Calculated properties

When SiH3(NMe2) adsorbed on GaAs(100)-(2×2), ending in As dimers with one H each (coverage 0.78 per nm², intact) is calculated with r²SCAN+rVV10 (remark: not checked against measurements), the electronic adsorption energy ΔE_ads, exothermic negative is -0.46 eV.

When an isolated Mo adatom on Cu(111) with 25% Mn in the top layer is calculated with DFT (PBEsol) (remark: not checked against measurements; a lower route may have been missed; functionals disagree on its spin; the added element's arrangement is assumed), the lowest hopping diffusion barrier is 1.196 eV.

When polar orthorhombic (Pca21) Hf0.25Zr0.75O2 with Al on 6.25% of the cation sites and compensating vacancies on 1.56% of the O sites (stress-free, one quasi-random Zr23Hf7Al2O63 cell, uniform polarization reversal with oxygen crossing the cation planes, through Pbcm) is calculated with r2SCAN meta-GGA (remark: not checked against measurements), the energy barrier for polarization reversal is 146.3 meV per formula unit, the ΔE between final and initial polarization states, E_final − E_initial, with dopants kept on their original sites is 13.3 meV per formula unit and the P_s = ΔP/2 along the c axis is 75.1 μC cm⁻².

When gaseous Sn(SH)2 (name: bis(sulfanyl)tin) is calculated with binary-encounter-Bethe (BEB) theory on G0W0 levels//ωB97X-D3(BJ) (remark: not checked against measurements), the Maxwellian electron-impact ionization rate coefficient at T_e = 2 eV is 7.6e-16 m³/s, the Maxwellian electron-impact ionization rate coefficient at T_e = 3 eV is 5.2e-15 m³/s, the Maxwellian electron-impact ionization rate coefficient at T_e = 5 eV is 2.8e-14 m³/s and the Maxwellian electron-impact ionization rate coefficient at T_e = 10 eV is 1.2e-13 m³/s.

We ran RPBE//r²SCAN+rVV10 on the etch step *GaF3 + HCl(g) → *GaF3-Cl + H (on 1 O), where Cl is shared with Ga (HCl splitting its H-Cl bond) on β-Ga2O3(010) fluorinated to 2.9 terminal F and 8.7 bridging F per nm² (1.37 nm² cell) (remark: not checked against measurements; the surface is metastable, as it has a lower form) and found that its barrier height ΔE‡ above the adsorbed pre-reaction complex is 1.41 eV and its barrier height relative to the separated reactants is 1.39 eV.

When an O atom (bonded to 2 In and 2 Zn; 2.50 Å from the defect) at an O vacancy holding two H (charge +2; as one H on metal and a hydroxyl; the missing O was bonded to 3 In and 1 Zn; nearest metals Zn at 1.7 Å, In at 2.0 Å, In at 2.6 Å, In at 3.0 Å and In at 3.6 Å) in a-InZnO (In:Zn = 1:3) is calculated with LAK on r²SCAN geometries (remark: such values missed their lab check; a learned potential made the glass), the ¹⁷O quadrupole coupling C_Q (eQV_zz/h) is -2.51 MHz.

We ran B3LYP-D4/C-PCM with no outer waters on [Co(C2H3O2)3(H2O)3]− in water (octahedral, quartet, ligand bound by 3 carboxyl O; ligand, in any protonation state: acetate) and found that its internuclear distance between the most positively charged H and the O bonded to it is 0.969 Å, its E_ZPE is 592.2 kJ mol⁻¹ and its cobalt coordination number (CN) is 6.

We ran r2SCAN meta-GGA on a Ga atom (bonded to 4 O; 3.38 Å from the defect) at interstitial H (charge -1; as a hydroxyl; nearest metals Ga at 2.4 Å, In at 2.7 Å, Ga at 3.0 Å, Ga at 3.3 Å and Ga at 3.4 Å) in In-Ga-Zn oxide (amorphous, 1:4:1 metal atomic ratio) (remark: such values missed their lab check; a learned potential made the glass; metals trap two of the electrons, and in HSE06 such forms are almost never as stable as charge +1; includes a lasting rearrangement of the glass) and found that its ⁷¹Ga quadrupole coupling constant (C_Q) is 31.4 MHz and its asymmetry parameter of the nuclear quadrupole interaction is 0.45.